First-principles data

When Mn<sub>2</sub>Ca<sub>3</sub>O<sub>7</sub> (space group #36) is calculated with GGA-PBEsol, the largest spin moment on one atom is 2.629 μB.